Computed values

r2SCAN ΔSCF run on 2H-WSe2 (P63/mmc), N on Se's site, 2H polytype, at the measured lattice, charge -1, atom: W with 1 N at 2.02 Å and 5 Se at 2.54 to 2.55 Å, 2.0 Å from the defect (remark: such values missed their lab check, which had only other elements) finished: EB(W 4f) − EB(W 4f, perfect crystal) = -0.28 eV, W 4f BE shift due to initial-state effects, relative to the perfect lattice = -0.32 eV, final-state relaxation contribution to the W 4f BE shift from the perfect-lattice value = 0.04 eV